DFT results

Compound	Method	Remark	Result
lone Mn atom on otherwise adsorbate-free θ-TaN(0001) with Ta as the outermost layer	RPBE	the same calculation in r2SCAN+rVV10 missed its lab check on barriers	hopping diffusion barrier in the easiest direction 0.056 eV
a single Ti adatom on Pt(111)	r2SCAN+rVV10	this method missed its lab check on barriers; the program warned about an electronic state	hopping diffusion barrier in the easiest direction 0.244 eV
single Ir adatom on Ir(110)-(1×2), with missing rows	r2SCAN+rVV10	this method missed its lab check on barriers	hopping diffusion barrier in the easiest direction 1.306 eV; hopping diffusion barrier in the second easiest direction 1.510 eV
Pt_1 on clean InP(110)	HSE06//r2SCAN+rVV10	the same calculation in r2SCAN+rVV10 missed its lab check on barriers; the adatom is metastable, as it's lower once it enters or rearranges the surface; it may sink or react before it hops	hopping diffusion barrier in the easiest direction 0.750 eV; hopping diffusion barrier in the second easiest direction 0.985 eV
B adatom on Ag(111)	RPBE	the same calculation in r2SCAN+rVV10 missed its lab check on barriers	hopping diffusion barrier in the easiest direction 0.044 eV
isolated Ru adatom on Ru(0001) with 0.25 ML of Zr substituted into the surface layer	PBEsol	not checked against measurements; the added element's arrangement is assumed	hopping diffusion barrier in the easiest direction 1.316 eV
single Rh adatom on diamond(111), with one H on each top C atom	PBEsol	the same calculation in r2SCAN+rVV10 missed its lab check on barriers; it has partly or wholly broken a bond of the surface	hopping diffusion barrier in the easiest direction 1.087 eV
a single F adatom on bare TiN(111), ending in Ti	rev-vdW-DF2	the same calculation in r2SCAN+rVV10 missed its lab check on barriers; the program warned about an electronic state	hopping diffusion barrier in the easiest direction 0.292 eV
single Rh adatom on bare CoSi2(111), ending in a Si-Co-Si trilayer	RPBE	the same calculation in r2SCAN+rVV10 missed its lab check on barriers	hopping diffusion barrier in the easiest direction 1.643 eV
Cu adatom on Pd(110)	r2SCAN+rVV10	this method missed its lab check on barriers; the slab's magnetism may be an artefact	hopping diffusion barrier in the easiest direction 0.395 eV; hopping diffusion barrier in the second easiest direction 1.375 eV; barrier for exchange with a surface atom 0.537 eV
single Cu adatom on W(110) with 0.25 ML Ni substituted into the top layer	PBEsol	not checked against measurements; the added element's arrangement is assumed	hopping diffusion barrier in the easiest direction 0.548 eV
adsorbed Ru monomer on S-modified Cu(111) (¼ ML S)	RPBE	not checked against measurements; functionals disagree on its spin; the added element's arrangement is assumed	hopping diffusion barrier in the easiest direction 0.790 eV
a single Mo adatom on Ti(0001)	RPBE	the same calculation in r2SCAN+rVV10 missed its lab check on barriers; functionals disagree on its spin	hopping diffusion barrier in the easiest direction 0.152 eV; barrier for exchange with a surface atom 0.973 eV
a single Pd adatom on monolayer MoS2	rev-vdW-DF2	the same calculation in r2SCAN+rVV10 missed its lab check on barriers	hopping diffusion barrier in the easiest direction 0.387 eV
single Ru adatom on Ta(110) with 0.25 ML Ir substituted into the top layer	r2SCAN+rVV10	not checked against measurements; the added element's arrangement is assumed	hopping diffusion barrier in the easiest direction 0.888 eV; barrier for exchange with a surface atom 0.799 eV
isolated Co adatom on Co(0001) with 0.25 ML of Zr substituted into the surface layer	RPBE	not checked against measurements; the added element's arrangement is assumed	hopping diffusion barrier in the easiest direction 0.976 eV; barrier for exchange with a surface atom 1.216 eV
a single Mo adatom on one layer of pseudomorphic W on Mo(110)	r2SCAN+rVV10	not checked against measurements; the added element's arrangement is assumed	hopping diffusion barrier in the easiest direction 0.771 eV
a single Ni adatom on Ni(111)	r2SCAN+rVV10	this method missed its lab check on barriers	hopping diffusion barrier in the easiest direction 0.096 eV
single Ir atom adsorbed on bare Ge(100) in the p(2×2) asymmetric-dimer reconstruction	PBEsol	the same calculation in r2SCAN+rVV10 missed its lab check on barriers; the adatom is metastable, as it's lower once it enters or rearranges the surface; it may sink or react before it hops	hopping diffusion barrier in the easiest direction 0.824 eV; hopping diffusion barrier in the second easiest direction 0.918 eV
Cu on 1L 1T-PtSe$_{2}$ (one adsorbed atom)	PBEsol	the same calculation in r2SCAN+rVV10 missed its lab check on barriers	hopping diffusion barrier in the easiest direction 0.159 eV
Ir/Rh(111) (single adatom, 1.5% biaxial tensile strain)	r2SCAN+rVV10	not checked against measurements; functionals disagree on its spin; the slab's magnetism may be an artefact	hopping diffusion barrier in the easiest direction 0.228 eV
Si_1 on clean GaN(10$\bar{1}$0)	PBEsol	the same calculation in r2SCAN+rVV10 missed its lab check on barriers; the adatom is metastable, as it's lower once it enters or rearranges the surface	hopping diffusion barrier in the easiest direction 0.298 eV; hopping diffusion barrier in the second easiest direction 1.882 eV
isolated N adatom on clean β-Mo$_{2}$N(001)	RPBE	the same calculation in r2SCAN+rVV10 missed its lab check on barriers	hopping diffusion barrier in the easiest direction 1.118 eV; hopping diffusion barrier in the second easiest direction 2.219 eV
Ru_1 on monolayer WS$_{2}$	PBEsol	the same calculation in r2SCAN+rVV10 missed its lab check on barriers	hopping diffusion barrier in the easiest direction 1.240 eV
single Al atom adsorbed on Al(110)	RPBE	the same calculation in r2SCAN+rVV10 missed its lab check on barriers	hopping diffusion barrier in the easiest direction 0.554 eV; hopping diffusion barrier in the second easiest direction 0.799 eV; barrier for exchange with a surface atom 0.529 eV
Mo_1 on clean MgO(100)	PBEsol	the same calculation in r2SCAN+rVV10 missed its lab check on barriers	hopping diffusion barrier in the easiest direction 0.180 eV
Ru_1 on monolayer WSe$_{2}$	rev-vdW-DF2	the same calculation in r2SCAN+rVV10 missed its lab check on barriers	hopping diffusion barrier in the easiest direction 1.003 eV
Ru on 1L 1T-SnS$_{2}$ (one adsorbed atom)	r2SCAN+rVV10	this method missed its lab check on barriers; functionals disagree on its spin	hopping diffusion barrier in the easiest direction 2.278 eV